Calculated properties

rev-vdW-DF2 gives the band of the symmetric C-H stretch of CH2 bonded to C and N (one mode per cell) at the reacting site after the step Si-H* + Hf(NEtMe)4 → Si-Hf(NEtMe)3* + HNEtMe on H-passivated Si0.5Ge0.5(100)-2×1 surface with one H atom per dimer atom (supercell cross-section 1.2 nm²) (remark: one random arrangement of the alloy; the product may have lower forms) an ω_harm of 2832 cm^-1.